compound, case, method, remark, result
silicon (100)-(2×1) with a single fluorine on each dimer atom, "etch step (*Ge)2SiF2 + HF(g) → (*Ge)SiF3 + *GeH (HF breaking the Si-Ge back bond; once the site has reacted with 1 F2; Ge in place of two of the site's Si neighbours), 1.18 nm² cell", ωB97M-V//r2SCAN+rVV10 with a CCSD(T) cluster correction, not checked against measurements, adsorption energy before reaction (negative if bound) -0.30 eV; reaction energy (from the separated reactants to the product) -1.10 eV
hydroxylated α-cristobalite SiO2(101) with 4.9 single silanols per nm², "reaction O-Si(nPr)(OMe)2* + H2O → O-Si(nPr)(OH)(OMe)* + MeOH (co-reactant's ligand exchange; following O-H* + Si(nPr)(OMe)3 → O-Si(nPr)(OMe)2* + MeOH; the grafted Si is bonded to one O of the surface), 1.63 nm² cell", RPBE//r2SCAN+rVV10, not checked against measurements, "adsorption energy before reaction (negative if bound) -0.33 eV; reaction energy (from the separated reactants to the separated products) -0.12 eV; reaction energy (from the separated reactants to the separated products, at the best site found) -0.16 eV; reaction energy (from the separated reactants to the adsorbed products, before desorption) -0.12 eV; desorption energy of the gaseous product 0.00 eV"